First-principles data

HSE06 run on monoclinic hafnium oxide, defect pair of a lanthanum-for-hafnium substitution and a tantalum-for-hafnium substitution (remark: shallow levels aren't counted) finished: lower limit of the stable charge-state range = -2 e
HSE06 run on HZO (HfZrO4) (Pc), defect pair of a tantalum-for-hafnium substitution and a vacant zirconium site, an ordered alloy (remark: some electrons of Ta_Hf–v_Zr(-7) may be the host's own; Ta_Hf–v_Zr(-7) may not be converged; Ta_Hf–v_Zr can rearrange into a lower defect; shallow levels aren't counted) finished: lower limit of the stable charge-state range = -7 e